Q: What does MACE-MPA-0 (machine-learned potential) give for Nb5B6 in Cmmm?
A: The volume is 11.0 Å^3/atom.

Task: estimate the r2SCAN result for YScPt2 in P4/mmm.
Answer: second-order elastic constant C13 110.6 GPa, second-order elastic constant C33 194.4 GPa, second-order elastic constant C44 42.71 GPa, Poisson's ratio from the Hill-averaged bulk and shear moduli 0.361, isotropic aggregate VP 4.103 km s⁻¹ and transverse elastic wave velocity in the polycrystal 1.913 km s⁻¹

Q: What does PBEsol give for ZrTa3Sn2 in Fmm2?
A: The density of states within about 0.2 eV of the Fermi energy is 0.699 states/eV per atom.

Task: estimate the r2SCAN result for Mn6Al2BC in R-3m.
Answer: ρ_calc 5.302 g/cm3, mean nearest-neighbour (NN) spacing 2.151 angstrom, a-axis length 5.647 angstrom, c 27.65 angstrom and Mn-site bond length averaged over the 2 nearest neighbours 1.996 angstrom

Q: What does r2SCAN give for ordered CdS0.2Te0.8 in Imm2?
A: The formation energy per atom is -0.59 eV/atom.

Task: estimate the r2SCAN+rVV10 result for TiTaSe4 in C2/m (on the lattice of HfTaSe4).
Answer: density of states within about 0.2 eV of the Fermi energy 0.510 states/eV per atom

Q: What does PBEsol give for PbVO2H in P4/mmm?
A: The net spin moment is 0.00 μB per atom.

Q: What does HSEsol give for ε-tellurium tetraiodide ((001) biaxial strain, ε = +2.4%) (remark: doubtful: the step to a band edge, which was taken from another method's bands, may not hold here)?
A: The calculated Eg^dir is 2.586 eV.

Task: estimate the PET-OMat-S (machine-learned potential) result for Nb2Ir3Co3 in P-6m2.
Answer: formation energy per atom -0.37 eV/atom

Q: What does r2SCAN+D3(BJ) give for C5H5NO3 in Pnma (at 4 GPa) (remark: without LO-TO splitting)?
A: The highest phonon wavenumber at q = 0 (without LO–TO splitting) is 3243 cm-1.

Q: What does SevenNet-0 (machine-learned potential) give for BaAuCdGe2 in I-4m2?
A: The softest optical mode frequency at q = 0 (negative if unstable) is -26.03 cm-1.

Task: estimate the HSE06+D3 result for VNO2F6 in Cmmm (under 1 GPa pressure).
Answer: calculated bandgap 5.11 eV

Task: estimate the PET-OMat-S (machine-learned potential) result for Ti2TaMoGe2 in Pmc21.
Answer: formation energy per atom -0.50 eV/atom

Q: What does HSE06 give for Cr4Ge2CN in P-3m1 (magnetic moments reversed on every other (11-20) plane)?
A: The calculated bandgap is 0.00 eV.

Task: estimate the MS-PBEl result for V6SnSi in Pm-3.
Answer: formation energy per atom -0.26 eV/atom

Q: What does r2SCAN give for KCaNb2O6 in Cmmm ([010], [001] shear strain component = +3%)?
A: The density of states within about 0.2 eV of the Fermi energy is 0.183 states/eV per atom, the strain energy is 2.917 meV per atom and the shearing stress is 2.418 GPa.